* monoclinic CdSn5S6 (cadmium tin sulfide) (Pm): optB88-vdW calculated band gap 0.61 eV
* orthorhombic Ni-Al compound NiAl6 (Cmcm): MS2 calculated band gap 0.00 eV
* cubic K2RbBiCl6 (potassium rubidium bismuth chloride) (Fm-3m): DFT-LDA calculated band gap 3.47 eV
* tetragonal SrPbZr2O6 (strontium lead zirconium oxide) (I-42m), under biaxial strain of -1.5% in the (001) plane: HSE03 calculated band gap 4.32 eV